| Compound | Symmetry | Case | experiment | Functional | Remark | Result |
|---|---|---|---|---|---|---|
| TaVFe | P4/nbm, no. 125 | - | - | PBEsol | - | average DOS within approximately ±0.4 eV of the Fermi level 1.321 states/eV per atom |
| Pd6CuZn2 | Fmmm, no. 69 | (100) slab, 4.0 Å film | - | HSEsol | - | E_vac − E_F 5.01 eV |
| In7GaP4As4 | Pmm2, no. 25 | neutral P self-interstitial (P_i), 32-atom cell | - | r²SCAN+D4 | - | calculated maximum bandgap in the neighbourhood of the Fermi energy 0.369 eV; calculated gap between the highest occupied and lowest unoccupied levels 0.369 eV |
| BaSr7Ti8O24 | Pm-3m | neutral Sr vacancy (site 3 of 3), 40-atom cell | - | r2SCAN | - | calculated maximum bandgap in the neighbourhood of the Fermi energy 2.390 eV; calculated gap between the highest occupied and lowest unoccupied levels 0.000 eV |
| HgZn5Se6 | P1, no. 1 | neutral Zn vacancy (V_Zn) (site 1 of 5), 24-atom cell, from the pure elements | - | r2SCAN | - | formation energy 3.52 eV |
| Li6Be3Si2Ge | Imm2, no. 44 | - | - | OFR2 | - | formation energy per atom -0.19 eV atom⁻¹ |
| Sn3Ge4Si3 | Imm2 | Sb substituting for Sn (site 2 of 3), 1 in 9 | - | HSE06 | - | calculated maximum bandgap in the neighbourhood of the Fermi energy 0.616 eV; calculated gap between the highest occupied and lowest unoccupied levels 0.000 eV |
| Ta3TiVC5 | R3m, no. 160 | substitutional Zr impurity at the Ta site (Zr_Ta) (site 3 of 3), 1 in 12 | - | BLYP | doubtful: the cells may differ in a second way, such as a distortion that only some of them made, so their differences needn't come from the stated change | average DOS within approximately ±0.4 eV of the Fermi level 0.339 states/eV per atom |
| Ru7Co | P-6m2, no. 187 | (11-20) slab, 6.7 Å film | - | MACE-MPA-0 (machine-learned potential) | - | surface energy per unit area 3.01 J/m2 |
| Cs2MgFeH6 | P-3m1, no. 164 | - | - | PBEsol | - | compression modulus 21 GPa |
| KRbCo4Se4 | Cmmm, no. 65 | - | - | HSE06 | - | calculated E_gap 0.00 eV |
| MnCu3Al4 | P4/mmm, no. 123 | - | - | r2SCAN | - | lattice parameter a 2.863 angstrom; length of lattice vector c 12.76 angstrom |
| Co2Pt2Cu3 | C2/m, no. 12 | - | - | PET-OMat-S (machine-learned potential) | - | formation energy per atom -0.01 eV atom⁻¹ |
| Fr2Se | Fm-3m, no. 225 | - | - | PBEsol | - | static ε_r 7.1 |
| CsUTiTe5 | Pmma, no. 51 | - | - | PBEsol | - | average DOS within approximately ±0.4 eV of the Fermi level 0.901 states/eV per atom; spin polarization ratio near the Fermi energy 59.30 %; maximum local spin moment 1.742 μB |
| BaO | P63/mmc, no. 194 | (10-10) slab, 11.7 Å film | bulk BaO (NaCl type, Fm-3m): smallest direct gap 3.98 eV (single crystal, 2 K, direct gap at X point) | HSEsol | - | calculated lowest direct bandgap 2.811 eV |